SOGGA run on InPd₂Ti₂ (P4/mbm, tetragonal), (100) facet, 14.7 Å thin film finished: electron work function = 3.88 eV
MACE-MPA-0 (machine-learned potential) run on Ni₄Co₃V (I4/mmm, tetragonal), (100) facet, 8.6 Å thin film finished: surface energy = 2.56 J/m2
HSE run on Ge₃Te₄ (R3̄m, rhombohedral), Sn-on-Ge substitution (site 1 of 2), 1 out of 12 (remark: doubtful: it includes the strain energy of another functional's geometry) finished: substitutional energy = -0.48 eV
EAM (force field) run on Ni₂Pt₇ (P3̄1m, trigonal) finished: C44 = 63.69 GPa, isotropic Poisson ratio (VRH) = 0.377, aggregate compressional wave velocity VP = 4.281 km/s, polycrystalline transverse sound velocity = 1.901 km/s, Debye temperature derived from elastic moduli = 264.6 K
GGA-PBEsol run on triclinic CuWO4 (P-1), Ir substituting for W, 1 in 4 (remark: not the ground state; doubtful: the moment doesn't fit the electron count, so bands are partly filled on this k-mesh) finished: D(E) averaged from about 0.4 eV below to about 0.4 eV above EF = 0.458 states/eV per atom, spin polarization ratio near the Fermi energy = -9.36 %, total spin magnetic moment of the cell = 0.505 μ_B, largest on-site spin moment = 0.475 μ_B
AM05 run on SnAu2InBi (P3m1) finished: D(E) averaged from about 0.4 eV below to about 0.4 eV above EF = 0.418 states/eV per atom
PET-OMAD-S (machine-learned potential) run on RhMo₄V₅ (P4/mmm, tetragonal) finished: average volume per atom = 13.9 Å3/atom
PBEsol+D3 run on Ca3SnF2 (Cmcm), Na substituting for Ca (4-fold site), 1 in 12 (remark: doubtful: it includes the strain energy of another functional's geometry) finished: substitutional energy = 1.18 eV
r²SCAN run on Ni₂VNb₅ (P4̄m2, tetragonal) finished: average volume per atom = 15.7 Å3/atom
rev-vdW-DF2 run on Ga₂In₆TeSe₅S₂ (Cm, monoclinic) finished: mean bond length at the Se site for 3-fold coordination = 2.611 Å, mean bond length at the Te site for 3-fold coordination = 2.806 Å
optPBE-vdW run on Ru6Ge2Si (P-62m) finished: D(E) averaged from about 0.4 eV below to about 0.4 eV above EF = 1.261 states/eV per atom
MACE-MPA-0 (machine-learned potential) run on Zr₃N (P3̄1c, trigonal) finished: average volume per atom = 18.3 Å3/atom
GGA-PBEsol run on V₃TaO₁₀ (P1, triclinic) finished: ΔE_mix vs. C2/c Ta₂O₅ and C2/c V₂O₅ = 7.684 meV/atom
r²SCAN run on Al7P3As4 (P1), S substituting for As (site 4 of 4), 1 in 8 finished: substitutional energy = 0.31 eV
r2SCAN+rVV10+SOC run on Pt₃SrP (C2/m, monoclinic), Ba-on-Sr substitution, 1 out of 6 (remark: doubtful: the cells may differ in a second way, such as a distortion that only some of them made, so their differences needn't come from the stated change) finished: D(E) averaged from about 0.4 eV below to about 0.4 eV above EF = 0.341 states/eV per atom
HSE run on ZnPdIrCa₂ (Imm2, orthorhombic), (100) facet, 6.2 Å thin film (remark: doubtful) finished: electron work function = 3.38 eV